DFT results

N on Si's site near the interface of Si3N4 on Si(001), 2.1 Å into the Si from interface 1 | HSE06 hybrid DFT (remark: one site in one model; includes a wider rearrangement of the stack; this method missed its lab check) | (+1/0) charge transition level above the Si VBM 0.59 eV | (0/-1) charge transition level above the Si VBM 0.90 eV
ordinary Si–Si bond with 2 extra H atoms near the interface of Si4O5N2 with Si(001), 1.0 Å on the silicon side of interface no. 1 | r2SCAN meta-GGA (remark: one site in one model; one charge is only metastable; its rebonding leaves an atom further out short of a bond; the defect moves or rebonds away from this site; the same calculation in HSE06 missed its lab check) | (+1/0) charge transition level above the Si VBM -0.82 eV
silicon vacancy (V_Si) in the vicinity of the Si(001)-Si2N2O interface, 2.1 Å deep on the Si side of interface 2, 4 Si bonds at the site | HISS (remark: one site in one model; one charge is only metastable; the same calculation in HSE06 missed its lab check) | (+2/+1) charge transition level above the Si VBM -0.11 eV
B_Si + H near the SiO2/Si(001) interface, 0.6 Å on the silicon side of interface no. 1 | HISS (remark: one site in one model; a metastable level in HSE06; the same calculation in HSE06 missed its lab check) | (-1/-2) charge transition level above the Si VBM 1.30 eV
interstitial O near the interface of HfSiO4 on Si(001), 0.5 Å into the Si from interface 2, the lower (001) face of Si against HfSiO4, bonded to 3 Si at charge +2, bonded to 2 Si at charge -2 | HISS (remark: one site in one model; a metastable level in HSE06; not converged with the cell's size; its depth differs with its charge; the same calculation in HSE06 missed its lab check) | (+2/+1) charge transition level above the Si VBM 0.30 eV